Crystal  System  Theory  Remark  Total hafnium spin population [electrons]  Total molybdenum spin population [electrons]  Total oxygen spin population [electrons]
baddeleyite-type HfO2  substitutional Mo on the Hf site (MoHf), charge -2, spin 1, about C1 symmetry  DD-PBE0 on HSE06 geometries  this charge is never the stable one  -0.07  1.78  0.29